MACE-MPA-0 (machine-learned potential) run on Ba2RuTaO6 [P4/mmm] finished: bulk modulus = 156 GPa